Computed values

(110)-oriented cubic MoNiSi surface (F-43m), thickness t = 5.9 Å by DFT (PBEsol) → computed band gap E_g 0.0 eV
tetragonal CdTeMoO6 (P-421m), sheet, 2-layer slab by HSE06@PBE → computed band gap E_g 4.5 eV [experimental value: bulk CdTeMoO6 (tetragonal, P-421m): band gap = 3.59 eV]
Pt2CdZn, (110) film, thickness ≈ 8 Å, Ag substituted for the outermost Cd by DFT (PBEsol) → mean density of states in a window of roughly ±0.2 eV centred on E_F 0.390 states/eV per atom
(010)-oriented monoclinic SnSiO4 surface (P21/c), thickness t = 4.6 Å by DFT (PBEsol) → E_vac − E_CBM 6.0 eV
CuSe2 (Pnnm), (100) surface, 5.0 Å film by optB88-vdW → mean density of states in a window of roughly ±0.2 eV centred on E_F 0.593 states/eV per atom
rhombohedral ScGa3O6 (R3) by DFT (PBE) → computed band gap E_g 3.7 eV
monoclinic Al2B3P5 (Cm), Si dopant on a B site (SiB) (site 3 of 3), 1 in every 9 substituted by DFT (PBEsol) → unit-cell parameter a 11.76 Å, length of lattice vector b 3.460 Å, unit cell dimension c 8.549 Å, mean dopant-site bond length (CN = 4) 2.258 Å, atomic volume change ΔΩ/Ω_0 2.616 %
PtSeTe (P3m1), (11-20) surface, 5.9 Å film by DFT (PBE) (remark: doubtful: it includes the strain energy of another functional's geometry) → surface energy per unit area 0.7 J/m^2
(001)-oriented cubic potassium fluoride surface (Fm-3m), thickness t = 16.0 Å by PBE+D4 → E_vac − E_VBM 6.0 eV [experimental value: KF (Fm-3m): ionisation energy = 10.44 eV (photoelectric threshold)]
(11-20)-oriented rhombohedral HfTiC2 surface (R-3m), thickness t = 9.4 Å by DFT-LDA → work function 3.9 eV
C (Fd-3m), (111) surface, 18.5 Å film, hydrogen-capped by PBE0@PBE → E_vac − E_VBM 4.3 eV
In3GaSe3S (Pm), sheet, 2 layers by PBE+D3(BJ) (remark: doubtful) → E_vac − E_CBM 4.3 eV
rhombohedral Zn5S3Se2 (R3m), Ga dopant on a Zn site (GaZn) (site 4 of 5), Ga doping level: 6.67% by DFT (r2SCAN) → net magnetic moment of the simulation cell (spin only) 0.938 μB, maximum spin magnetic moment on a single atom 0.259 μB
MnFeCoSi (F-43m), neutral Mn vacancy, 32-atom cell by DFT-LDA → average outward relaxation of the first-neighbor shell around the defect -0.080 Å, maximum host-atom displacement 0.092 Å
InAlO3 (P63/mmc), (10-10) surface, 11.3 Å film by r²SCAN+rVV10 → E_vac − E_VBM 5.8 eV
rhombohedral antimony (R-3m), substitutional Sn (SnSb), 1 in every 32 substituted by DFT (PBEsol) (remark: doubtful) → mean density of states in a window of roughly ±0.4 eV centred on E_F 0.182 states/eV per atom
(110)-oriented L10 NiCu surface, thickness t = 3.5 Å by DFT (PBEsol) (remark: doubtful) → mean density of states in a window of roughly ±0.2 eV centred on E_F 1.839 states/eV per atom
orthorhombic AlGa2As3 (Imm2) by DFT (PBE) → computed largest energy gap near the Fermi level 0.688 eV, computed occupied-unoccupied gap 0.688 eV
(010)-oriented orthorhombic YIrC2 surface (Amm2), thickness t = 11.6 Å by optB88-vdW → computed band gap E_g 0.0 eV
(100)-oriented orthorhombic PtPdSi2 surface (Pmn21), thickness t = 8.8 Å by PET-OMAD-S (machine-learned potential) → surface energy per unit area 1.6 J/m^2
(11-20)-oriented rhombohedral NaCrSe2 surface (R-3m), thickness t = 7.3 Å by DFT-LDA → surface energy per unit area 0.8 J/m^2
rhombohedral Ga2SeS (R3m), sheet, 2-layer slab by PBEsol+D3(BJ) → computed band gap E_g 1.5 eV
tetragonal Hf2ZrTiO8 (P-42m) by DFT (PBE) → computed band gap E_g 3.3 eV
AsPTe3, neutral Te vacancy (VTe) (next to 3 P) in a sheet, simulation box of 30 atoms by DFT-LDA (remark: doubtful) → E_vac − E_CBM 4.1 eV
monoclinic TiSnS4 (P2/m), sheet, 2-layer slab by DFT-LDA → work function 6.5 eV
tetragonal BaAg2O2 (I41/amd), neutral Ag vacancy (VAg), simulation box of 30 atoms by DFT (PBEsol) → computed largest energy gap near the Fermi level 1.980 eV, computed occupied-unoccupied gap 0.000 eV
CrCo3S4Br4, sheet by DFT (PBEsol) (remark: doubtful: it includes the strain energy of another functional's geometry) → enthalpy of mixing from the two-dimensional end members CrSBr and CoSBr of the same structure type 28.36 meV per atom
triclinic Se5S (P1) by rev-vdW-DF2 (remark: doubtful) → unit-cell parameter a 4.105 Å
LuScSi2O7 (C2), neutral H interstitial, 33-atom cell by DFT (PBEsol) → maximum spin magnetic moment on a single atom 0.188 μB
orthorhombic Ga4PAs2Sb (Pmm2), neutral antisite As on the Sb sublattice (AsSb), 32-atom host supercell, chemical potentials taken from the elemental phases by MACE-MPA-0+D3(BJ) (machine-learned potential) → formation energy E_f -0.5 eV
(110)-oriented body-centered tetragonal zinc(II) oxide surface, thickness t = 13.7 Å by DFT (r2SCAN) → computed smallest direct gap 1.420 eV [experimental value: bulk ZnO (P63mc): band gap = 3.2 eV (bulk)]
(100)-oriented monoclinic cadmium metastannate surface (C2/m), thickness t = 5.8 Å by DFT (r2SCAN) → computed band gap E_g 1.4 eV [experimental value: bulk CdSnO3 (perovskite): band gap = 3.0 eV]